Computed values

corundum (aluminium oxide), substitutional silicon on the aluminum site (Si$_{Al}$), net spin 0 μB at charge +1 and 1 μB at charge 0 / HISS (remark: one charge is never the lowest (negative U); such values missed their lab check) / E(q = +1, R$_{eq}$ of q = 0) − E(q = +1, R$_{eq}$ of q = +1): 3.18 eV / Huang-Rhys parameter for charge state +1, from the relaxed geometry of charge state 0: 49 / effective mode energy in charge state +1, one-dimensional +1/0 configuration coordinate: 62 meV / effective mode energy in charge state 0, one-dimensional +1/0 configuration coordinate: 46 meV / spectral width of the emission at T = 0 K (h⁺ capture, initial q = 0): 0.84 eV